Simulation summary

Formula	Space group	Case	Functional	Result
orthorhombic PdNi<sub>2</sub>B	Cmcm, orthorhombic	(010)-oriented surface, thickness t = 8.3 Å	DFT-r2SCAN	DOS within ~0.2 eV of E<sub>F</sub> 0.653 states/eV per atom
orthorhombic InAl<sub>3</sub>P<sub>3</sub>As	Pmm2, orthorhombic	neutral Al-site vacancy (site 3 of 3), 32 atoms per supercell	DFT-PBEsol	largest local magnetic moment (spin contribution) 0.152 μ_B
tetragonal La<sub>2</sub>Zn<sub>2</sub>In	P4/mbm, tetragonal	-	DFT-r2SCAN	lattice constant a 7.300 Å; unit-cell edge length c 4.801 Å
Sc3GeN2	P63/mmc	As substituting for N, 1 in 12	DFT-PBEsol	DOS within ~0.4 eV of E<sub>F</sub> 0.215 states/eV per atom